Ti3Mo2Ir [Cmmm] was studied in r2SCAN, where its quadrupole coupling size (Ir) equals 382 MHz and its highest NQR line (Ir) equals 192 MHz.
Within r2SCAN with HSE06 band edges, lanthanum substituting for barium (La_{Ba}) in BaGeTeO6 [No. 188] (defect formation energy minimized over growth conditions) is found to have a formation energy with Fermi level at valence band top (charge +1) of -2.56 eV and a formation energy with Fermi level at valence band top (charge -1) of 6.16 eV.
Within r2SCAN+rVV10, Pm-3m ScPd3(111) on I-42d SiO2(101) (remark: this method failed a lab check: work of separation) is found to have a work of separation of 1.30 J/m².
Within HSE06+SOC, electrons in Ta2PdSe2S4 [C2/m] is found to have a Seebeck coefficient at 900 K (doping 1e+18 per cm³) of -7 μV/K.
Co3Rb6Cl14 [No. 1] was studied in HSE06, where its sizes of the largest moments within atomic spheres (Co) equals 3.07 μB and its sizes of the largest moments within atomic spheres (Cl) equals 0.18 μB.
Within r2SCAN+SOC, PdNi3 [No. 139] is found to have an orbital moments (spins along c, Pd) of 0.028 μB and an orbital moments (spins along a, Pd) of 0.029 μB.
Ba3Ta2S8 [P2/m] was studied in HSE06+SOC, where its undoped Seebeck coefficient with scattering by density of states (600 K) equals -798 μV/K.
a film of Ga(010) on SiO2(0001) (quartz type) was studied in r2SCAN+rVV10, where its spacing equals 3.31 Å.
Sc2IrSi [P21/m] was studied in r2SCAN, where its field gradient Vzz (Ir) equals -20.0 ×10²¹ V/m², its field gradient's asymmetry (Ir) equals 0.68, its quadrupole coupling size (Ir) equals 395 MHz and its highest NQR line (Ir) equals 212 MHz.
Within r2SCAN, PuNi [Cmcm] is found to have a width of hyperbolic range of 0.00 eV.
Within r2SCAN with HSE06 band edges, niobium substituting for titanium (Nb_{Ti}) in ilmenite-type TiMgO3 (defect formation energy minimized over growth conditions) is found to have a formation energy with Fermi level in mid gap of -1.21 eV.
Within r2SCAN, the 197Au Mössbauer parameters of FeSi-type BeAu is found to have a quadrupole splitting (Au) of -0.51 mm/s, a field gradient Vzz (Au) of -4.78 ×10²¹ V/m² and a field gradient's asymmetry (Au) of 0.00.
Cs3HgMn2Cl9 [R-3m] was studied in r2SCAN+SOC, where its orbital moments (spins along c, Mn) equals 0.005 μB and its orbital moments (spins along a, Mn) equals 0.004 μB.
Promethium substituting for barium (Pm_{Ba}) in TiBa4N4 [No. 2] (Wyckoff 2i, x = 0.21, y = 0.01, z = 0.06, at equilibrium with the decomposition phases) was studied in r2SCAN with HSE06 band edges (remark: further charges may be stable), where its formation energy with Fermi level at valence band top (charge +1) equals -0.58 eV and its formation energy with Fermi level at valence band top (charge 0) equals 1.07 eV.
Boron substituting for hafnium (B_{Hf}) in ferroelectric orthorhombic HfO2 was studied in r2SCAN with HSE06 band edges, where its transition level above valence band (+1/0) equals 1.07 eV and its transition level below conduction band (+1/0) equals 5.01 eV.
Within HSE06+SOC, holes in BaSr4Te5 [I4/mmm] is found to have a Seebeck coefficient at 900 K (doping 1e+18 per cm³) of 610 μV/K, a Seebeck coefficient at 900 K (doping 1e+19 per cm³) of 412 μV/K, a Seebeck coefficient at 900 K (doping 1e+20 per cm³) of 222 μV/K and a Seebeck coefficient at 900 K (doping 1e+21 per cm³) of 82 μV/K.
Within GW (G0W0@r2SCAN), MoCu2O4 [No. 70] is found to have a calculated least direct gap of 2.69 eV, a quasiparticle weight at valence top of 0.67, a quasiparticle weight at conduction bottom of 0.72, a calculated band gap with spin-orbit coupling of 2.67 eV and a calculated least direct gap with spin-orbit coupling of 2.68 eV.
a NbAs(001) (I4_1md)/NaMgF3(101) (Pnma) stack was studied in r2SCAN+rVV10 with HSE06 band edges (remark: this method failed a lab check: a barrier's change between two metals on one substrate), where its electron barrier equals 4.17 eV and its hole barrier equals 5.44 eV.
N-type carriers in VTl3Se4 [No. 217] was studied in HSE06+SOC, where its Seebeck coefficient at 600 K (doping 1e+18 per cm³) equals -793 μV/K, its Seebeck coefficient at 600 K (doping 1e+19 per cm³) equals -594 μV/K, its Seebeck coefficient at 600 K (doping 1e+20 per cm³) equals -396 μV/K and its Seebeck coefficient at 600 K (doping 1e+21 per cm³) equals -201 μV/K.
Within HSE06+SOC, n-type carriers in C6H8O4Zn [No. 2] is found to have a highest power factor over relaxation time (600 K) of 12 ×10¹⁰ W/(m K² s) and a highest power factor over relaxation time (900 K) of 14 ×10¹⁰ W/(m K² s).
SrIrIn2Ga2 [Pmma] was studied in r2SCAN, where its quadrupole coupling size (Ir) equals 66.0 MHz and its highest NQR line (Ir) equals 33.0 MHz.
Ca2Sb2S5 [No. 14] was studied in HSE06+SOC, where its undoped conductivity over relaxation time (best conducting, 900 K) equals 8.4e-05 ×10¹⁸ per Ω m s and its undoped conductivity over relaxation time (second, 900 K) equals 4.1e-05 ×10¹⁸ per Ω m s.
Within r2SCAN, Zn4Au2AgCa [No. 166] is found to have a field gradient Vzz (Au) of 8.73 ×10²¹ V/m², a field gradient's asymmetry (Au) of 0.00, a quadrupole coupling size (Au) of 115 MHz and a highest NQR line (Au) of 57.7 MHz.
monolayer PdS2 stacked on monolayer HfS2 was studied in r2SCAN+rVV10, where its interface dipole equals -0.059 eV.